First-principles data

compound, symmetry, theory, result
intermetallic Nb4MoMn5, P4/mmm, DFT (r2SCAN), Im ε_inter at ħω = 0.5 eV 57; Im ε_inter at ħω = 0.75 eV 37; Im ε_inter at ħω = 1 eV 33; Im ε_inter at ħω = 1.25 eV 35; Im ε_inter at ħω = 1.5 eV 38; Im ε_inter at ħω = 2 eV 33
intermetallic Zr2FeCu, Fm-3m, DFT (r2SCAN), Im ε_inter at ħω = 0.5 eV 57; Im ε_inter at ħω = 0.75 eV 34; Im ε_inter at ħω = 1 eV 35; Im ε_inter at ħω = 1.25 eV 26; Im ε_inter at ħω = 1.5 eV 18; Im ε_inter at ħω = 2 eV 16
Y5Ni2Si (yttrium nickel silicide), I4/mcm, DFT (r2SCAN), Im ε_inter at ħω = 3 eV 11; Im ε_inter at ħω = 5 eV 6.3
ErNiGe3, Cmmm, DFT (r2SCAN), Im ε_inter at ħω = 0.5 eV 31; Im ε_inter at ħω = 0.75 eV 27; Im ε_inter at ħω = 1 eV 21; Im ε_inter at ħω = 1.25 eV 26; Im ε_inter at ħω = 1.5 eV 25; Im ε_inter at ħω = 2 eV 21
Sr3Ag4Sn2, C2/m, DFT (r2SCAN), Im ε_inter at ħω = 3 eV 5.6; Im ε_inter at ħω = 5 eV 4.5
YPd4Ge (yttrium palladium germanide), Pmma, DFT (r2SCAN), Im ε_inter at ħω = 3 eV 14; Im ε_inter at ħω = 5 eV 5.9
Pd3AuIn, Cmcm, DFT (r2SCAN), Im ε_inter at ħω = 3 eV 11; Im ε_inter at ħω = 5 eV 5.1
Ag3SeF2, Immm, DFT (r2SCAN), Im ε_inter at ħω = 0.5 eV 6.6; Im ε_inter at ħω = 0.75 eV 3.5; Im ε_inter at ħω = 1 eV 0.89; Im ε_inter at ħω = 1.25 eV 1.1; Im ε_inter at ħω = 1.5 eV 1.1; Im ε_inter at ħω = 2 eV 4.9
Th2CuSi3 (thorium copper silicide), P-6m2, DFT (r2SCAN), Im ε_inter at ħω = 0.5 eV 47; Im ε_inter at ħω = 0.75 eV 36; Im ε_inter at ħω = 1 eV 35; Im ε_inter at ħω = 1.25 eV 36; Im ε_inter at ħω = 1.5 eV 26; Im ε_inter at ħω = 2 eV 25
H2ICl2, C2/c, r2SCAN+rVV10, Im ε_inter at ħω = 0.5 eV 0.11; Im ε_inter at ħω = 0.75 eV 0.02; Im ε_inter at ħω = 1 eV 0.01; Im ε_inter at ħω = 1.25 eV 0.00; Im ε_inter at ħω = 1.5 eV 0.03; Im ε_inter at ħω = 2 eV 0.04
intermetallic Co2Ni, Cmcm, DFT (r2SCAN), Im ε_inter at ħω = 0.5 eV 33; Im ε_inter at ħω = 0.75 eV 30; Im ε_inter at ħω = 1 eV 36; Im ε_inter at ħω = 1.25 eV 42; Im ε_inter at ħω = 1.5 eV 40; Im ε_inter at ħω = 2 eV 33
FeNi6As (iron nickel arsenide), P4/mmm, DFT (r2SCAN), Im ε_inter at ħω = 0.5 eV 49; Im ε_inter at ħω = 0.75 eV 41; Im ε_inter at ħω = 1 eV 52; Im ε_inter at ħω = 1.25 eV 56; Im ε_inter at ħω = 1.5 eV 43; Im ε_inter at ħω = 2 eV 28
Sc3C2 (scandium carbide), R-3m, r2SCAN+rVV10, Im ε_inter at ħω = 0.5 eV 0.54; Im ε_inter at ħω = 0.75 eV 2.7; Im ε_inter at ħω = 1 eV 8.9; Im ε_inter at ħω = 1.25 eV 9.8; Im ε_inter at ħω = 1.5 eV 11; Im ε_inter at ħω = 2 eV 13
intermetallic LaMg3Rh4, P4/mmm, DFT (r2SCAN), Im ε_inter at ħω = 0.5 eV 31; Im ε_inter at ħω = 0.75 eV 46; Im ε_inter at ħω = 1 eV 39; Im ε_inter at ħω = 1.25 eV 30; Im ε_inter at ħω = 1.5 eV 25; Im ε_inter at ħω = 2 eV 18
BaPt2Si4, I4/mmm, DFT (r2SCAN), Im ε_inter at ħω = 0.5 eV 71; Im ε_inter at ħω = 0.75 eV 41; Im ε_inter at ħω = 1 eV 29; Im ε_inter at ħω = 1.25 eV 21; Im ε_inter at ħω = 1.5 eV 23; Im ε_inter at ħω = 2 eV 16
Sc2Rh6P (scandium rhodium phosphide), Fm-3m, DFT (r2SCAN), Im ε_inter at ħω = 0.5 eV 58; Im ε_inter at ħω = 0.75 eV 30; Im ε_inter at ħω = 1 eV 16; Im ε_inter at ħω = 1.25 eV 17; Im ε_inter at ħω = 1.5 eV 26; Im ε_inter at ħω = 2 eV 30